With DFT (PBEsol), we obtain for Ba2HfZrO6 in P4/mmm (+0.75% uniaxial strain along [001]) a strain-induced change in total energy of 0.682 meV per atom and a tension-positive uniaxial stress of 2.168 GPa. With DFT (PBEsol), we obtain for ordered CsSn0.5Ge0.5Br3 in P4/m (+2.4% equibiaxial strain in (100)) a strain-induced change in total energy of 4.685 meV per atom and an average in-plane stress (σxx + σyy)/2 (tensile > 0) of 0.881 GPa. Calculations on GeCSe4 in Cc (shear strain of +2.25% between the [100] and [010] directions) with PET-OMAD-S (machine-learned potential) yield a strain-induced change in total energy of 0.582 meV per atom and a τ of 0.340 GPa. With GFN1-xTB (tight binding), we obtain for InP (+1% equibiaxial strain in (001)) a strain-induced change in total energy of 1.263 meV per atom and an average in-plane stress (σxx + σyy)/2 (tensile > 0) of 0.760 GPa. With DFT (PBEsol), we obtain for ordered In0.5Ga0.5P0.5Sb0.5 in P3m1 (+0.5% equibiaxial strain in (0001)) a strain-induced change in total energy of 0.498 meV per atom and an average in-plane stress (σxx + σyy)/2 (tensile > 0) of 0.650 GPa. With optB88-vdW, we obtain for C in Fmmm (uniaxial [100] strain of +1%) a strain-induced change in total energy of 2.776 meV per atom and a tension-positive uniaxial stress of 10.01 GPa. With CHGNet 0.3.0 (machine-learned potential), we obtain for artroeite (H2PbAlO2F3) (-2.4% equibiaxial strain in (001)) a strain-induced change in total energy of 3.597 meV per atom and an average in-plane stress (σxx + σyy)/2 (tensile > 0) of -2.272 GPa. With MACE-MPA-0 (machine-learned potential), we obtain for Hf4Ti3N7 in R-3m (uniaxial [0001] strain of +4.5%) a strain-induced change in total energy of 20.99 meV per atom and a tension-positive uniaxial stress of 13.72 GPa. With PET-MAD-S 1.6 (machine-learned potential), we obtain for SrPSe3 in P21/c (-1.5% equibiaxial strain in (001)) a strain-induced change in total energy of 1.476 meV per atom and an average in-plane stress (σxx + σyy)/2 (tensile > 0) of -0.597 GPa. Calculations on ordered In0.125Ga0.75Al0.125N in Cm (uniaxial [100] strain of -3%) with PET-OMAD-S (machine-learned potential) yield a strain-induced change in total energy of 9.510 meV per atom and a tension-positive uniaxial stress of -8.561 GPa. Calculations on MgZn2O3 in P3m1 (-4.5% biaxial strain in the (10-10) plane) with rigid-ion Morse (force field) yield a strain-induced change in total energy of 19.28 meV per atom and an average in-plane stress (σxx + σyy)/2 (tensile > 0) of -5.496 GPa. With PET-OMat-S (machine-learned potential), we obtain for Fe3Co2Mn in P-3m1 (+1% equibiaxial strain in (0001)) a strain-induced change in total energy of 2.693 meV per atom and an average in-plane stress (σxx + σyy)/2 (tensile > 0) of 3.729 GPa. Calculations on TiSi2O6 in C222 (-0.75% biaxial strain in the (001) plane) with MACE-MPA-0 (machine-learned potential) yield a strain-induced change in total energy of 0.587 meV per atom and an average in-plane stress (σxx + σyy)/2 (tensile > 0) of -0.781 GPa. Calculations on Ca4PBiO in I4mm (-0.5% biaxial strain in the (100) plane) with optB88-vdW yield a strain-induced change in total energy of 0.423 meV per atom and an average in-plane stress (σxx + σyy)/2 (tensile > 0) of -0.567 GPa. With DFT (PBEsol), we obtain for zinc blende Si0.5Ge0.5 (+1.6% (110) biaxial strain, out-of-plane dimension fixed) a strain-induced change in total energy of 6.461 meV per atom and an average in-plane stress (σxx + σyy)/2 (tensile > 0) of 3.054 GPa. With DFT (PBEsol), we obtain for SiO2 in P6522 (uniaxial [0001] strain of -0.75%) a strain-induced change in total energy of 0.313 meV per atom and a tension-positive uniaxial stress of -0.630 GPa. Calculations on K2WCl6 in Fm-3m (+1% (001) biaxial strain, out-of-plane dimension fixed) with SevenNet-0 (machine-learned potential) yield a strain-induced change in total energy of 0.464 meV per atom and an average in-plane stress (σxx + σyy)/2 (tensile > 0) of 0.256 GPa. Calculations on Te-I (uniaxial [1-100] strain of +0.8%) with revPBE yield a strain-induced change in total energy of 0.123 meV per atom and a tension-positive uniaxial stress of 0.080 GPa. Calculations on ordered Ba0.5Sr0.5TiO3 in Fm-3m (+1.5% (110) biaxial strain, out-of-plane dimension fixed) with rigid-ion Morse (force field) yield a strain-induced change in total energy of 6.758 meV per atom and an average in-plane stress (σxx + σyy)/2 (tensile > 0) of 5.589 GPa. With PET-OMat-S (machine-learned potential), we obtain for β-LiAg in Pm-3m (uniaxial [110] strain of -2%) a strain-induced change in total energy of 0.450 meV per atom and a tension-positive uniaxial stress of -0.375 GPa. Calculations on a 2D slab of ordered HfSe1.5Te0.5 (biaxial strain ε∥ = +1.6%) with DFT (PBEsol) yield a strain-induced change in total energy of 4.414 meV per atom, a mean in-plane 2D stress (positive = tensile) of 1.110 N/m and a density of states within about 0.2 eV of the Fermi energy of 0.083 states/eV per atom. With SevenNet-l3i5 (machine-learned potential), we obtain for GaAl5PAs5 in P3m1 (-2.25% (0001) biaxial strain, out-of-plane dimension fixed) a strain-induced change in total energy of 9.558 meV per atom and an average in-plane stress (σxx + σyy)/2 (tensile > 0) of -3.979 GPa. Calculations on ScB2N3 in Cm (+1.5% equibiaxial strain in (001)) with DFT (PBE) yield a strain-induced change in total energy of 3.844 meV per atom and an average in-plane stress (σxx + σyy)/2 (tensile > 0) of 4.838 GPa. Calculations on GeSiN2O in P21 (+0.75% equibiaxial strain in (010)) with DFT (PBEsol) yield a strain-induced change in total energy of 0.834 meV per atom and an average in-plane stress (σxx + σyy)/2 (tensile > 0) of 1.748 GPa.